Calculated properties

Formula  Symmetry  Case  Method  Remark  Result
V_O–F complex near the SiO2/4H-SiC(11-20) interface  -  0.6 angstroms inside the SiO2 (amorphous) from interface 1  HSE06 hybrid DFT  one site in one model  net spin moment, q = +1 0.00 μ_B; F–Si bond length, the shortest bond of the F atom, in charge state +1 1.744 Å; intrinsic atomic orbital charge, F atom, q = +1 -0.43 e
zircon-type hafnium(IV) silicate  -  Ni interstitial  G0W0 from r2SCAN + r2SCAN relaxation energies  a lower state may be missing; less sure for a partly filled d or f shell; the host's gap may be too narrow; not converged with the cell's size; not checked against measurements  (+1/0) defect level above the top of the valence band 5.18 eV; (0/−2) defect level above the top of the valence band 6.53 eV
rhombohedral lanthanum aluminium oxide  -  N–N defect pair (N_{O}–N_{O}), C1-symmetric defect with net charge 0  r2SCAN meta-GGA  -  N–N bond length at the defect 1.653 Å; total magnetic moment (spin contribution) 0 μ_B
β-phase Si3N4 (0001) surface with areal densities of 6.0 NH2/nm² and 6.0 NH/nm²  -  band of the C-C stretch of CH bonded to two C and Ru (mixed with the bend of CH bonded to two C and Ru; the higher in wavenumber of 2 such; one mode per cell) at the reacting site after the step Ru(chd)(CO)3 → Ru(chd)(CO)2* + CO (chd = 1,3-cyclohexadiene), cell area 1.5 nm²  GGA-PBEsol  such values missed their lab check in r2SCAN+rVV10; the product may have lower forms  band position (harmonic approximation) 1422 cm-1
the reaction HfBr4* + SiCl3* → HfBr3* + SiBrCl3* on Si-terminated HfSi(210) (axes b < c < a)  -  -  r2SCAN+rVV10//rev-vdW-DF2  this method puts whole depositions too far uphill  ΔE_rxn (species adsorbed separately) 2.12 eV
Ge(100)-(2×1), with one OH and one H on each dimer, and every OH on the same side of the row  -  reaction O-H* + Zr(NMe2)4 → O-Zr(NMe2)3* + HNMe2 (first ligand exchange), 1.28 nm² cell  r2SCAN+rVV10  not checked against measurements  E_ads of the unreacted molecule (negative = bound) -1.35 eV; energy of the separated products relative to the separated reactants -1.31 eV; reaction energy at the most stable site found, from separated reactants to separated products -1.50 eV; reaction energy ΔE, separated reactants → adsorbed products (before desorption) -2.27 eV; E_des of the gaseous product 0.96 eV
amorphous InGaZnO_x (In/Ga/Zn molar ratio 3/1/1)  -  O atom (bonded to 1 In and 2 Ga; 3.69 Å from the defect) at interstitial H (charge +1; as a hydroxyl; nearest metals In at 2.4 Å, Zn at 2.6 Å, In at 2.6 Å, In at 2.9 Å and Ga at 3.0 Å)  HSE06 on r2SCAN geometries  such values missed their lab check; a learned potential made the glass; the sign means little, as η is near 1  C_Q (e²qQ/h) of ¹⁷O 5.06 MHz
Co(Me-amd)2 adsorbed on Si-terminated CoSi2(111) precovered with 16.1 Si per nm²  -  1.49 nm² cell, Me-amd: N,N'-dimethylacetamidinate  RPBE//rev-vdW-DF2  the same calculation in rev-vdW-DF2 missed its lab check on clean surfaces  binding energy to the surface (negative if bound) -1.56 eV; shift in adsorption energy vs. the clean surface (positive if weaker) 0.23 eV
amorphous gallium zinc oxide with an atomic Ga:Zn ratio of 1:2  -  O atom (bonded to 2 Ga and 2 Zn; 3.91 Å from the defect) at an O vacancy (charge +2; the missing O was bonded to 1 Ga and 2 Zn; nearest metals Zn at 1.8 Å, Ga at 1.9 Å, Zn at 2.2 Å, Ga at 3.1 Å and Zn at 3.4 Å)  HSE06 on r2SCAN geometries  such values missed their lab check; a learned potential made the glass; includes a lasting rearrangement of the glass  C_Q (e²qQ/h) of ¹⁷O -2.89 MHz
α-quartz GeO2  P3121  Al on Ge's site next to P on Ge's site, charge +1, spin 1/2, about C1 symmetry, nucleus: Ge with 4 O at 1.73 to 1.75 Å, 3.99 Å from the atom with the most spin  HSE06 hybrid DFT  HSE06, which gave the structure, may spread the hole too far  germanium-73 quadrupole coupling constant (QCC) 13.2 MHz; asymmetry parameter of the electric-field-gradient (EFG) tensor 0.57; local spin population from Voronoi analysis -0.001 electrons; integrated s spin density inside the atomic PAW sphere -0.001 electrons; p-orbital spin population in the atom's PAW sphere -0.001 electrons; d-orbital spin population in the atom's PAW sphere 0.001 electrons
interstitial Nb in amorphous Zr41Si11N48  -  seeded in the largest open-volume sites and relaxed, site-averaged  PBEsol on r2SCAN geometries  the same calculation in r2SCAN missed its lab check; a learned potential made the glass; an estimate, as the glass settled further at some sites; some hops end in hardly any well; the glass settled further at some sites; single hops understate the barrier to diffusion  solution energy at the transition state of the lowest-barrier hop (bulk Nb reference) 0.98 eV
reaction Al(iPr-amd)I* → AlI* + iPr-amd* on Al-terminated Ni2Al3(10-11)  -  iPr-amd: N,N'-diisopropylacetamidinate  harmonic transition-state theory on rev-vdW-DF2  this method missed its lab check on barriers  log₁₀ of the forward rate constant k_f (s⁻¹) at 200 °C -3.2; log₁₀ of the forward rate constant k_f (s⁻¹) at 300 °C -0.2; log₁₀ of the forward rate constant k_f (s⁻¹) at 400 °C 1.8; 300 °C reverse rate constant per site at unit coverages, log10(k/s⁻¹) -3.2